DFT results

BaSi8 [R-3m]
functional: r2SCAN
atomic volume: 22.4 Å3/atom

Hg16Pb7Se5 [#123]
functional: r2SCAN
atomic volume: 27.6 Å3/atom

YNi2Ir3 [P6/mmm]
functional: r2SCAN
atomic volume: 15.6 Å3/atom

LiPb2InSe4 [#12]
functional: r2SCAN+rVV10
atomic volume: 25.3 Å3/atom